Computed values

Calculations on Rb2LiScF6 [Fm-3m] (on the lattice of Rb2LiGaF6) with r2SCAN yield a mean distance to the nearest neighbour of 2.192 Å and a mean distance from the Sc site to its 6 nearest neighbours of 2.013 Å.